Computed values

crystal, system, method, z(Ti) − z(top atoms of clean surface) [Å], Ti displacement from the ideal lattice site [Å], shortest Ti–Si distance [Å], shortest distance from the Ti atom to another Ti atom [Å], atoms-in-molecules (AIM) charge of titanium [e], maximum displacement of the host atoms [Å]
Ti in place of one Si atom in the top plane of the Si/Ti-terminated TiSi(210) surface, cell axes ordered b < c < a, rev-vdW-DF2, 0.46, 0.46, 2.51, 2.66, 0.01, 0.17